Crystal, Case, Method, Wiberg bond order between the central Al and the leaving P, Intrinsic atomic orbital partial charge on the central aluminum atom [e], IAO atomic charge on the departing P atom [e]
first transition state in the aqueous oxidation of the Al-P bond of AlCl₂(H₂O)-PH₂ (a cluster model of AlP) by H₂O₂, "3 further explicit waters, etchant at 1 mol/L, multistep oxidation; at this point: 3 H transfers", ωB97M-V/SMD//B3LYP-D4, 0.61, 1.05, -0.05